Task: estimate the LDA result for Rb2Cu2TeSe [Amm2, No. 38].
Answer: ΔEf -0.58 eV/atom

Task: estimate the PBEsol result for Cs2ZnCl4F [P4/mmm, No. 123].
Answer: ΔEf -1.58 eV/atom

Q: What does r2SCAN give for BaPbCu4O6 [C2/m, No. 12]?
A: The ΔEf is -1.12 eV/atom.

Task: estimate the r2SCAN+SOC result for SrRuIrGa2 [I-4m2, No. 119].
Answer: ΔEf -0.45 eV/atom

Q: What does HSE06 give for CsRb2AgF4 [Imm2, No. 44]?
A: The ΔEf is -2.28 eV/atom.

Q: What does HSE06 give for TiGeO4 [I-4m2, No. 119]?
A: The ΔEf is -2.45 eV/atom.

Task: estimate the r2SCAN result for Ba3CoN2O [P4/mmm].
Answer: ΔEf -1.20 eV/atom

Task: estimate the WC result for Hf3VN4 [Pmm2, No. 25] (remark: doubtful: it includes the strain energy of another functional's geometry).
Answer: ΔEf -1.59 eV/atom

Task: estimate the PBEsol result for Cd4ZnTe5 [R3m].
Answer: ΔEf -0.37 eV/atom

Task: estimate the LDA result for GaBNAs [P-6m2, No. 187] (remark: doubtful: it includes the strain energy of another functional's geometry).
Answer: ΔEf 0.14 eV/atom

Q: What does RPA@r2SCAN give for ZrAgAl [P-6m2, No. 187]?
A: The ΔEf is -0.30 eV/atom.

Task: estimate the HSE06 result for Hf2N2Se [Immm, No. 71].
Answer: ΔEf -1.84 eV/atom

Q: What does HSE06 give for Al3NbO7 [Cmcm, No. 63]?
A: The ΔEf is -2.69 eV/atom.

Q: What does SevenNet-0 (machine-learned potential) give for Ag2Ge4Sb5As [Cm, No. 8]?
A: The ΔEf is 0.09 eV/atom.

Q: What does r2SCAN+SOC give for CdZn3SeS3 [Amm2]?
A: The ΔEf is -0.88 eV/atom.

Q: What does PBEsol give for RbLi2InBrCl5 [P1]?
A: The ΔEf is -1.63 eV/atom.

Q: What does PET-OMat-S (machine-learned potential) give for Hf2AlN3 [Immm, No. 71]?
A: The ΔEf is -1.46 eV/atom.

Task: estimate the HSE06 result for HfInS2 [R-3m, No. 166] (remark: doubtful: it includes the strain energy of another functional's geometry).
Answer: ΔEf -1.25 eV/atom

Q: What does LDA give for Rb2TeO2F4 [I4/m]?
A: The ΔEf is -2.32 eV/atom.

Q: What does SevenNet-l3i5 (machine-learned potential) give for SrAg2Zn2 [I4/mmm, No. 139] (remark: doubtful: it relaxed to a cell whose proportions differ from the given one's by over 8%)?
A: The ΔEf is -0.25 eV/atom.

Q: What does PBEsol give for In4GaAs4P [Imm2, No. 44]?
A: The ΔEf is -0.21 eV/atom.

Q: What does SevenNet-l3i5+D3(BJ) (machine-learned potential) give for CsRbBi2F8 [C2, No. 5]?
A: The ΔEf is -2.67 eV/atom.

Task: estimate the HSE06 result for AgInAu2Sn2 [R3m, No. 160].
Answer: ΔEf -0.14 eV/atom

Task: estimate the PBEsol result for VFe4AlSn2 [R-3m, No. 166].
Answer: ΔEf -0.12 eV/atom